{"formula": "ScAl7N8", "sg": "Cm", "case": "Fe on Al's site, an ordered alloy, on the 2a site with 4 N neighbours at a mean 1.91 Å", "xc": "r2SCAN with HSE06 band edges", "remark": "this method missed its lab check on levels", "zero-phonon line for hole capture in charge state -1 [eV]": 3.52, "reorganization energy for hole capture by the q = -1 defect [eV]": 0.61, "mean phonon energy ħω for hole capture at q = -1 [meV]": 76, "lower limit of the Huang-Rhys parameter for hole capture at q = -1": 8.0, "classical energy barrier for hole capture by multiphonon emission at charge -1 [eV]": 3.46, "emission FWHM at 300 K for hole capture in charge state -1 [eV]": 0.54}
{"formula": "2H-MoSe2", "sg": "P63/mmc", "case": "Re on Mo's site", "xc": "DD-RSH-CAM", "zero-phonon line for hole capture in charge state 0 [eV]": 0.92, "reorganization energy for hole capture by the q = 0 defect [eV]": 0.19, "mean phonon energy ħω for hole capture at q = 0 [meV]": 20, "lower limit of the Huang-Rhys parameter for hole capture at q = 0": 9.8, "classical energy barrier for hole capture by multiphonon emission at charge 0 [eV]": 0.68, "peak emission energy Eem for hole capture at charge 0 (if radiative) [eV]": 0.73}
{"formula": "ZnTe", "sg": "F-43m", "case": "Zr on Zn's site", "xc": "DD-RSH-CAM", "zero-phonon line for hole capture in charge state 0 [eV]": 1.45, "reorganization energy for hole capture by the q = 0 defect [eV]": 0.23, "peak emission energy Eem for hole capture at charge 0 (if radiative) [eV]": 1.22, "emission FWHM at 300 K for hole capture in charge state 0 [eV]": 0.26}
{"formula": "2H-WSe2", "case": "Mn substituting for W (MnW)", "xc": "HSE06", "remark": "this method missed its lab check on levels", "zero-phonon line for hole capture in charge state -1 [eV]": 0.87, "reorganization energy for hole capture by the q = -1 defect [eV]": 0.06, "peak emission energy Eem for hole capture at charge -1 (if radiative) [eV]": 0.81, "emission FWHM at 300 K for hole capture in charge state -1 [eV]": 0.13}
{"formula": "α-Ga2O3", "case": "Cr at an interstitial site (Cr_i)", "xc": "r2SCAN with HSE06 band edges", "remark": "a lower state may be missing; an unsure finite-size correction", "zero-phonon line for hole capture in charge state +2 [eV]": 3.70, "reorganization energy for hole capture by the q = +2 defect [eV]": 1.12, "mean phonon energy ħω for hole capture at q = +2 [meV]": 63, "lower limit of the Huang-Rhys parameter for hole capture at q = +2": 17.8, "classical energy barrier for hole capture by multiphonon emission at charge +2 [eV]": 1.49, "emission FWHM at 300 K for hole capture in charge state +2 [eV]": 0.68}
{"formula": "zinc-blende GeSi", "sg": "F-43m", "case": "Mn on Ge's site", "xc": "r2SCAN with HSE06 band edges", "remark": "this method missed its lab check on levels", "zero-phonon line for hole capture in charge state -1 [eV]": 0.57}
{"formula": "rhombohedral YOF", "sg": "R-3m", "case": "Ti at an interstitial site (Ti_i)", "xc": "DD-RSH-CAM", "remark": "a lower state may be missing; this method missed its lab check on levels", "no-phonon line energy for electron trapping by the defect in charge state +3 [eV]": 5.07, "relaxation energy for electron capture in charge state +3 [eV]": 1.39, "mean phonon energy ħω for electron capture at q = +3 [meV]": 62, "lower bound to the Huang-Rhys S factor for electron capture at a centre in charge state +3": 22.2, "configuration-coordinate crossing-point barrier for electron capture by the +3 charge state [eV]": 2.44, "emission maximum assuming radiative electron capture by a center of charge +3 [eV]": 3.68}
{"formula": "baddeleyite-type HfO2", "case": "Na at an interstitial site (Na_i)", "xc": "DD-RSH-CAM", "remark": "a lower state may be missing; the carriers may be the host's own; this method missed its lab check on levels", "zero-phonon line for hole capture in charge state 0 [eV]": 6.20, "reorganization energy for hole capture by the q = 0 defect [eV]": 1.02, "mean phonon energy ħω for hole capture at q = 0 [meV]": 66, "lower limit of the Huang-Rhys parameter for hole capture at q = 0": 15.4, "classical energy barrier for hole capture by multiphonon emission at charge 0 [eV]": 6.55, "peak emission energy Eem for hole capture at charge 0 (if radiative) [eV]": 5.18}
{"formula": "hexagonal GeO2", "case": "Ga substituting for Ge (GaGe)", "xc": "DD-RSH-CAM", "remark": "this method missed its lab check on levels", "no-phonon line energy for electron trapping by the defect in charge state 0 [eV]": 5.08, "relaxation energy for electron capture in charge state 0 [eV]": 1.66, "mean phonon energy ħω for electron capture at q = 0 [meV]": 62, "lower bound to the Huang-Rhys S factor for electron capture at a centre in charge state 0": 26.8, "configuration-coordinate crossing-point barrier for electron capture by the 0 charge state [eV]": 1.77, "emission maximum assuming radiative electron capture by a center of charge 0 [eV]": 3.42}
{"formula": "h-BN", "case": "Si substituting for B (SiB)", "xc": "HSE06", "remark": "a charge may not be stable; this method missed its lab check on levels", "zero-phonon line for hole capture in charge state 0 [eV]": 3.67, "reorganization energy for hole capture by the q = 0 defect [eV]": 1.96, "mean phonon energy ħω for hole capture at q = 0 [meV]": 63, "lower limit of the Huang-Rhys parameter for hole capture at q = 0": 31.0, "classical energy barrier for hole capture by multiphonon emission at charge 0 [eV]": 0.37, "peak emission energy Eem for hole capture at charge 0 (if radiative) [eV]": 1.71}
{"formula": "cubic Y2O3", "case": "W substituting for Y (WY), on the 8a site with 6 O neighbours at a mean 2.28 Å", "xc": "HSE06", "no-phonon line energy for electron trapping by the defect in charge state +3 [eV]": 2.92, "relaxation energy for electron capture in charge state +3 [eV]": 1.14, "mean phonon energy ħω for electron capture at q = +3 [meV]": 81, "lower bound to the Huang-Rhys S factor for electron capture at a centre in charge state +3": 14.0, "configuration-coordinate crossing-point barrier for electron capture by the +3 charge state [eV]": 0.70, "emission maximum assuming radiative electron capture by a center of charge +3 [eV]": 1.79}
{"formula": "cubic InP", "sg": "F-43m", "case": "Sn substituting for P (SnP)", "xc": "DD-RSH-CAM", "remark": "a charge may not be stable; this method missed its lab check on levels", "no-phonon line energy for electron trapping by the defect in charge state 0 [eV]": 0.77, "relaxation energy for electron capture in charge state 0 [eV]": 0.23, "mean phonon energy ħω for electron capture at q = 0 [meV]": 25, "lower bound to the Huang-Rhys S factor for electron capture at a centre in charge state 0": 9.3, "configuration-coordinate crossing-point barrier for electron capture by the 0 charge state [eV]": 0.32, "emission maximum assuming radiative electron capture by a center of charge 0 [eV]": 0.54}
{"formula": "ordered Hf0.5Zr0.5O2", "sg": "Cmmm", "case": "Ge substituting for Zr (GeZr)", "xc": "r2SCAN with HSE06 band edges", "zero-phonon line for hole capture in charge state -2 [eV]": 3.49, "reorganization energy for hole capture by the q = -2 defect [eV]": 1.22, "mean phonon energy ħω for hole capture at q = -2 [meV]": 60, "lower limit of the Huang-Rhys parameter for hole capture at q = -2": 20.4, "classical energy barrier for hole capture by multiphonon emission at charge -2 [eV]": 1.05, "emission FWHM at 300 K for hole capture in charge state -2 [eV]": 0.70}
{"formula": "ZnInGaO4", "sg": "R3m", "case": "Ba substituting for Zn (BaZn)", "xc": "DD-RSH-CAM", "no-phonon line energy for electron trapping by the defect in charge state +1 [eV]": 3.06, "relaxation energy for electron capture in charge state +1 [eV]": 1.26, "mean phonon energy ħω for electron capture at q = +1 [meV]": 43, "lower bound to the Huang-Rhys S factor for electron capture at a centre in charge state +1": 29.1, "configuration-coordinate crossing-point barrier for electron capture by the +1 charge state [eV]": 0.64, "emission maximum assuming radiative electron capture by a center of charge +1 [eV]": 1.80}
{"formula": "zeta-Nb2O5", "case": "Na at an interstitial site (Na_i)", "xc": "r2SCAN with HSE06 band edges", "remark": "a lower state may be missing", "zero-phonon line for hole capture in charge state 0 [eV]": 3.85, "reorganization energy for hole capture by the q = 0 defect [eV]": 0.70, "mean phonon energy ħω for hole capture at q = 0 [meV]": 90, "lower limit of the Huang-Rhys parameter for hole capture at q = 0": 7.7, "classical energy barrier for hole capture by multiphonon emission at charge 0 [eV]": 3.54, "emission FWHM at 300 K for hole capture in charge state 0 [eV]": 0.61}
{"formula": "MgAl2O4 spinel", "case": "Fe substituting for Al (FeAl)", "xc": "DD-RSH-CAM", "remark": "this method missed its lab check on levels", "zero-phonon line for hole capture in charge state -1 [eV]": 6.09, "reorganization energy for hole capture by the q = -1 defect [eV]": 1.35, "mean phonon energy ħω for hole capture at q = -1 [meV]": 78, "lower limit of the Huang-Rhys parameter for hole capture at q = -1": 17.2, "classical energy barrier for hole capture by multiphonon emission at charge -1 [eV]": 4.17, "peak emission energy Eem for hole capture at charge -1 (if radiative) [eV]": 4.74}
{"formula": "LiNbO3-type LiTaO3", "case": "Cu substituting for Li (CuLi)", "xc": "r2SCAN with HSE06 band edges", "remark": "this method missed its lab check on levels", "zero-phonon line for hole capture in charge state 0 [eV]": 2.94, "reorganization energy for hole capture by the q = 0 defect [eV]": 1.17, "mean phonon energy ħω for hole capture at q = 0 [meV]": 46, "lower limit of the Huang-Rhys parameter for hole capture at q = 0": 25.4, "classical energy barrier for hole capture by multiphonon emission at charge 0 [eV]": 0.67, "emission FWHM at 300 K for hole capture in charge state 0 [eV]": 0.65}
{"formula": "B-Ta2O5", "case": "Pb substituting for Ta (PbTa)", "xc": "HSE06", "remark": "not checked against measurements", "no-phonon line energy for electron trapping by the defect in charge state 0 [eV]": 3.81, "relaxation energy for electron capture in charge state 0 [eV]": 1.50, "mean phonon energy ħω for electron capture at q = 0 [meV]": 49, "lower bound to the Huang-Rhys S factor for electron capture at a centre in charge state 0": 30.8, "configuration-coordinate crossing-point barrier for electron capture by the 0 charge state [eV]": 0.89, "emission maximum assuming radiative electron capture by a center of charge 0 [eV]": 2.31}
{"formula": "wurtzite GaN", "sg": "P6_3mc", "case": "Ag substituting for Ga (AgGa)", "xc": "DD-RSH-CAM", "no-phonon line energy for electron trapping by the defect in charge state 0 [eV]": 2.03, "relaxation energy for electron capture in charge state 0 [eV]": 0.40, "mean phonon energy ħω for electron capture at q = 0 [meV]": 63, "lower bound to the Huang-Rhys S factor for electron capture at a centre in charge state 0": 6.4, "configuration-coordinate crossing-point barrier for electron capture by the 0 charge state [eV]": 1.64, "emission maximum assuming radiative electron capture by a center of charge 0 [eV]": 1.62}
{"formula": "C40 MoSi2", "case": "I substituting for Si (ISi)", "xc": "DD-RSH-CAM", "remark": "an unsure finite-size correction; a charge may not be stable; this method missed its lab check on levels", "zero-phonon line for hole capture in charge state +1 [eV]": 0.20, "reorganization energy for hole capture by the q = +1 defect [eV]": 0.10}
{"formula": "α-Si3N4", "sg": "P31c", "case": "interstitial Al", "xc": "DD-RSH-CAM", "remark": "a lower state may be missing; the guest may have taken a host atom's site; this method missed its lab check on levels", "zero-phonon line for hole capture in charge state 0 [eV]": 4.03, "reorganization energy for hole capture by the q = 0 defect [eV]": 0.90, "peak emission energy Eem for hole capture at charge 0 (if radiative) [eV]": 3.13, "emission FWHM at 300 K for hole capture in charge state 0 [eV]": 0.65}
{"formula": "trigonal Te", "sg": "P3121", "case": "interstitial B", "xc": "HSE06", "remark": "an unsure finite-size correction; a lower state may be missing; a charge may not be stable; this method missed its lab check on levels", "zero-phonon line for hole capture in charge state -1 [eV]": 0.42}
{"formula": "rutile TiO2", "sg": "P4_2/mnm", "case": "Au substituting for Ti (AuTi)", "xc": "r2SCAN with HSE06 band edges", "no-phonon line energy for electron trapping by the defect in charge state +1 [eV]": 1.71, "relaxation energy for electron capture in charge state +1 [eV]": 0.79, "mean phonon energy ħω for electron capture at q = +1 [meV]": 76, "lower bound to the Huang-Rhys S factor for electron capture at a centre in charge state +1": 10.4, "configuration-coordinate crossing-point barrier for electron capture by the +1 charge state [eV]": 0.27, "300 K emission peak width (FWHM) for capture of a CBM electron by the +1 charge state [eV]": 0.61}
{"formula": "2H-MoS2", "sg": "P6_3/mmc", "case": "Br substituting for S (BrS)", "xc": "HSE06", "remark": "this method missed its lab check on levels", "zero-phonon line for hole capture in charge state 0 [eV]": 0.87, "reorganization energy for hole capture by the q = 0 defect [eV]": 0.20, "mean phonon energy ħω for hole capture at q = 0 [meV]": 28, "lower limit of the Huang-Rhys parameter for hole capture at q = 0": 7.4, "classical energy barrier for hole capture by multiphonon emission at charge 0 [eV]": 0.55, "peak emission energy Eem for hole capture at charge 0 (if radiative) [eV]": 0.67}